Computed values

| crystal | symmetry | functional | remark | lowest optical phonon frequency at Γ (imaginary shown as negative) [cm-1] |
|---|---|---|---|---|
| tetragonal Sr<sub>2</sub>CrO<sub>2</sub>Cl<sub>2</sub> | I4/mmm | SevenNet-l3i5 (machine-learned potential) | not the ground state | 78.58 |
| monoclinic KLa<sub>2</sub>NbO<sub>6</sub> | C2/m | HSE06 hybrid DFT | - | 91.60 |